- LiCuSe (P-6m2): HSE06 computed lowest direct bandgap 1.336 eV